We ran GGA-PBE on NbZrO4 (space group P-4m2) and found that its volume is 11 Å³/atom.
When AuCuCd2Pb2 (space group F222) (+3% uniaxial strain along [001]) is calculated with GGA-PBE, the DOS near EF (about ±0.2 eV) is 0.361 states/eV per atom and the E_strained − E_unstrained is 2.196 meV atom⁻¹.